With r²SCAN, we obtain for KMgCuS2 (P2/c) a shortest Cu nearest-neighbour distance of 2.134 angstrom and a longest Cu–X distance (X = first-shell neighbor) of 2.134 angstrom.

With GGA-PBEsol, we obtain for SrCu2O3 (Cmmm) (at 5 GPa) (remark: doubtful) a shortest Cu nearest-neighbour distance of 1.874 angstrom.